First-principles data

| Formula | Case | Method | Remark | Result |
|---|---|---|---|---|
| CH<sub>2</sub>CH + O → C<sub>2</sub>H<sub>2</sub> + OH reaction with all species adsorbed on Mo(321) | - | r²SCAN+rVV10//rev-vdW-DF2 | not checked against measurements | reaction energy (each species adsorbed separately) -0.17 eV |
| clean (0001) surface of ruthenium | reaction Ru(EtCp)(dmpd) → C14H19Ru* + H* (by C-H scission; Ru(EtCp)(dmpd) = (2,4-dimethylpentadienyl)(ethylcyclopentadienyl)ruthenium) at a full inhibitor layer of butanethiol (bound by BuSH → C4H9S* + ½ H2; 5.7 per nm²), less one molecule per cell,, cell footprint 1.57 nm² | r²SCAN+rVV10 | not checked against measurements | reaction energy (from the separated reactants to the adsorbed products) 1.39 eV |